First-principles data

1. (101)-oriented alpha-cristobalite SiO2 with 4.9 Q3 Si-OH surface sites per nm², band of the antisymmetric Mo-Cl stretch of Cl bonded to Mo (the higher in wavenumber of 2 such; one mode per cell) at the reacting site before the step O-MoCl4* + AlMe3 → O-MoMeCl3* + AlMe2Cl (earlier: MoCl5 binds at O-H and loses Cl as HCl), A_cell = 1.6 nm²: r2SCAN+rVV10 (remark: such values missed their lab check in r2SCAN+rVV10) wave number (harmonic) 434 cm⁻¹
2. OH-terminated monoclinic HfO2(001) (7.6 bridging OH nm⁻²), band of the bend of OH bonded to two Hf (the highest in wavenumber of 3 such; 3 modes per cell) at the reacting site before the step O-H* + MoO2Cl2 → O-MoO2Cl* + HCl, A_cell = 1.1 nm²: DFT-PBEsol (remark: such values missed their lab check in r2SCAN+rVV10) harmonic vibrational frequency (intensity-weighted average) 1126 cm⁻¹